Calculations on Al₂HfTe₅ (#12) with r2SCAN+rVV10 yield a formation enthalpy of -0.67 eV atom⁻¹.

Calculations on Sc2GaTiO6 (P31m) with r2SCAN+U yield a formation enthalpy of -3.26 eV atom⁻¹.

With r²SCAN, we obtain for LaZr₃N₅ (#187) a formation enthalpy of -1.67 eV atom⁻¹.

With r2SCAN+rVV10, we obtain for Cu5InO4 (P2/c) a formation enthalpy of -0.80 eV atom⁻¹.

Calculations on Nb₂VTeSe₈ (#11) with r2SCAN+D4 yield a formation enthalpy of -0.69 eV atom⁻¹.

With r²SCAN, we obtain for UNb₃ (#225) a formation enthalpy of 0.11 eV atom⁻¹.

With r2SCAN+rVV10, we obtain for AlTiS3 (Fddd) a formation enthalpy of -1.35 eV atom⁻¹.

With r²SCAN, we obtain for BaAg (R-3m) (no spin) a formation enthalpy of -0.24 eV atom⁻¹.

Calculations on Y₂SnSe₄ (#166) with r2SCAN+rVV10 yield a formation enthalpy of -1.61 eV atom⁻¹.

With r2SCAN+U, we obtain for Li₇Mn₂₀O₄₀ (#8) a formation enthalpy of -1.99 eV atom⁻¹.

With r²SCAN, we obtain for SrRu₂O₄ (#131) a formation enthalpy of -1.54 eV atom⁻¹.

Calculations on Mg₃SbN (#194) with r²SCAN yield a formation enthalpy of -0.71 eV atom⁻¹.

Calculations on MnBe₃ (#123) with r²SCAN yield a formation enthalpy of -0.11 eV atom⁻¹.

Calculations on BaAl₂Si₂O₈ (#147) with r2SCAN+rVV10 yield a formation enthalpy of -3.30 eV atom⁻¹. In experiments on BaAl2Si2O8 (phase not stated), the formation enthalpy is -4222.1 kJ/mol (298 K).

Calculations on Sc₂Co₂NiCuIn₂ (#115) with r²SCAN yield a formation enthalpy of -0.33 eV atom⁻¹.

Calculations on YScO₃ (#73) with r²SCAN yield a formation enthalpy of -3.83 eV atom⁻¹.

With r2SCAN+U, we obtain for CuCd3O4 (C2/m) a formation enthalpy of -1.14 eV atom⁻¹.

With r2SCAN+rVV10, we obtain for BiFeInTe₄ (#7) a formation enthalpy of -0.24 eV atom⁻¹.

Calculations on TiCo₈ (#139) with r²SCAN yield a formation enthalpy of -0.05 eV atom⁻¹.

Calculations on CuAlSn2 (P21) with r²SCAN yield a formation enthalpy of -0.04 eV atom⁻¹.

Calculations on HfSbSiSe6 (P21/c) (no spin) with r2SCAN+rVV10 yield a formation enthalpy of -0.74 eV atom⁻¹.

With r²SCAN, we obtain for PdB (P-3) a formation enthalpy of -0.02 eV atom⁻¹.

Calculations on Y₂GaP₃ (#44) (ISPIN = 1) with r2SCAN+rVV10 yield a formation enthalpy of -1.36 eV atom⁻¹.

Calculations on Mo₃Ge₂ (#62) with r²SCAN yield a formation enthalpy of 0.02 eV atom⁻¹.

Calculations on FeGeSi (Cmce) with r²SCAN yield a formation enthalpy of -0.02 eV atom⁻¹.

Calculations on Be₂O(CN₂) (#115) with r²SCAN yield a formation enthalpy of -1.31 eV atom⁻¹.

With r2SCAN+rVV10, we obtain for PdGeAs₂ (#164) a formation enthalpy of 0.04 eV atom⁻¹.

With r2SCAN+U, we obtain for Fe₄GeO₈ (#160) a formation enthalpy of -1.52 eV atom⁻¹.

Calculations on ZnNbF₆ (#2) with r2SCAN+U yield a formation enthalpy of -3.00 eV atom⁻¹.

Calculations on MnPdGe₂ (#31) with r²SCAN yield a formation enthalpy of -0.26 eV atom⁻¹.

Calculations on Ca₃Y₂Sb₄ (#33) with r²SCAN yield a formation enthalpy of -1.29 eV atom⁻¹.

Calculations on CuTiO₃ (#1) with r2SCAN+U yield a formation enthalpy of -2.22 eV atom⁻¹.